1. short-circuited W(110)/Hf0.5Zr0.5O2(001)/W(110) capacitor with a polar Pca2_1 film, 8 cation planes thick, ordered alloy, bcc W strained to fit the film, abrupt single-domain model, polarization counted from cubic fluorite, polarized from bottom to top, with one added O atom between cation planes 7 and 8 from the bottom, one per 79 Å², neutral cell: r2SCAN+rVV10 (remark: not checked against measurements) distance from the added O to the nearest Zr (after relaxation) 2.02 Å, distance from the added O to the nearest O (after relaxation) 2.30 Å, distance from the added O to the nearest Hf (after relaxation) 2.05 Å